According to r2SCAN, Ru2RhGa3 (Cmmm) has an avg. Im ε_inter for λ from 800 to 2500 nm of 16.